First-principles data

r2SCAN gives AuPt8La3 in R3m a shear modulus of 57 GPa and a Young's modulus (Y) of 151 GPa.
r2SCAN gives Ir5Sc2GeB2 in P4/mbm a bulk elastic modulus of 253 GPa.
r2SCAN gives full-Heusler BiAuSr2 a lowest E_f (antisite pair) of 1.46 eV.
r2SCAN predicts that ZnBeTa in Imma has a bulk elastic modulus of 175 GPa.
r2SCAN predicts that W2Ti2C3 in R-3m has a shear modulus of 172 GPa and a Young's modulus (Y) of 433 GPa.
r2SCAN predicts that AlCoFe2 in Immm has a V/N of 11.8 A^3/atom.
r2SCAN+rVV10 predicts that the (10-14) surface of Bi4MgTe7 in P-3m1 has an E_surf of 0.45 J/m2.
derived from HSE06, and from the study of a defect (r2SCAN, against HSE06's band edges, with one trapped carrier's self-interaction removed) gives a magnesium-on-scandium substitution (Mg_Sc) in scandium(III) sulfide (Sc2S3) in Fddd a depth of the dopant acceptor level from the nearest band edge of 0.20 eV.
PBEsol predicts that Sc4Sb3Se in Cmmm has a bulk elastic modulus of 75 GPa.
HSE06 gives α-SrSiO3 in C2/c a theoretical bandgap of 6.47 eV.
rev-vdW-DF2 predicts that Zn2AuCs in R3m has an E_form of -0.20 eV per atom.
r2SCAN predicts that ZnPd3Hf2 in P4mm has a shear modulus of 57 GPa and a Young's modulus (Y) of 152 GPa.
r2SCAN gives Mg5TeSe4 in I-4m2 a self-trapped hole level depth of 0.69 eV and a self-trapping energy E_ST of a hole of 0.17 eV.
r2SCAN gives Ru2Pt in R-3m a V/N of 14.1 A^3/atom.
r2SCAN gives the neutral oxygen vacancy (V_O) in barium digermanate (BaGe2O5) in Cmce (O-rich) a defect formation energy of 3.15 eV.
r2SCAN gives a (11-3) slab of MgCaSrTeO6 in Pc an E_surf of 1.43 J/m2.
r2SCAN predicts that nitrogen in an interstitial position (N_i) in Ta2Ba4O9 in P63/m (remark: with one O atom pushed out of its site) has a N binding energy (one added atom) of -3.12 eV and a partial atomic volume of a single added N atom of 4.6 Å³.
r2SCAN predicts that a (041) slab of AgCu2Ca2 in Cmmm has an E_surf of 0.73 J/m2.
r2SCAN predicts that a (01-18) slab of Hf4C3N in R-3m has a meta-GGA (r2SCAN) adsorption energy for *O of -0.229 eV.
HSE06 gives Sn8O8(TeO4)(SO4)7 in C2 (carriers: electrons) a smallest HSE06 direct gap between the first and second conduction bands near the band edge (up to 5 eV) of 1.20 eV.
HSE06 predicts that W7Cu4Y4TeO32 in P1 has a theoretical bandgap of 2.25 eV.
r2SCAN predicts that MgIn in Pm (no spin) has an E_form of -0.12 eV per atom.
HSE06+D3 predicts that In2CuLiTe4 in I-4 has a theoretical smallest direct gap of 1.79 eV, a theoretical band gap including spin-orbit coupling of 1.51 eV, a mass per unit volume of 5.65 g/cm^3 and a signed distance to the hull of all other phases (positive above) of 5 meV/atom.
the study of doping limits (r2SCAN+rVV10, against HSE06's band edges) predicts that InCd2CuSe4 in Cm has an n-type Fermi-level limit below E_C of -0.24 eV and a p-type Fermi-level pinning energy above the valence-band maximum of 0.29 eV.